DFT results

## intermetallic Y₃Tc [Pnma, #62]
a learned potential, Reuss's bound at 300 K, on a structure that the potential relaxed and DFT didn't results
Reuss-averaged bulk modulus BR at 300 K (ML potential): 61.5 GPa

## Zn₂Ir₅B₂As [P4/mbm, #127]
a learned potential, Reuss's bound at 300 K, on a structure that the potential relaxed and DFT didn't results
Reuss-averaged bulk modulus BR at 300 K (ML potential): 239.1 GPa

## intermetallic Y₃Rh [Pnma, #62]
a learned potential, Reuss's bound at 300 K, on a structure that the potential relaxed and DFT didn't results
Reuss-averaged bulk modulus BR at 300 K (ML potential): 59.2 GPa

## lanthanum vanadium ruthenium silicide La₂VRu₃Si₄ [C222, #21]
a learned potential, Reuss's bound at 300 K, on a structure that the potential relaxed and DFT didn't results
Reuss-averaged bulk modulus BR at 300 K (ML potential): 125.5 GPa